Computed values

Formula & System & Functional & Remark & Transition-state level, with the zero of energy at the separated reactants [eV] & Activation barrier relative to the adsorbed state [eV] \\
\hline
amorphous Si$_3$N$_4$ film surface with NH$_2$ and NH site densities of 4.3 and 4.3 nm⁻², respectively & reaction [C5H7O2]* + MoCp2H2 → H* + [C5H7O2]MoH(C5H5)2 (MoCp2H2 = bis(cyclopentadienyl)dihydridomolybdenum) at a full inhibitor layer of acetylacetone (enol) (bound by Hacac + NH2* → C5H7O2* + NH3; 3.4 per nm²), less one molecule per cell,, in-plane cell area 1.16 nm² & optB88-vdW//r2SCAN+rVV10 & not checked against measurements; a higher saddle may lie on the way; a spectator ligand has slipped on or left its metal; an unconfirmed saddle; its edge-sharing tetrahedra may be unusually reactive; one patch of a glass that a learned potential made; the slab has a lower form & 3.60 & 4.53 \\